First-principles data

Calculations on P substituting for Cu at an intrinsic stacking fault (ISF) on (111) in copper in Fm-3m with DFT (r2SCAN) (remark: this method missed its lab check) yield a change in the fault energy per 1% of sites (estimated for a dilute random solution) of -11.5 mJ/m².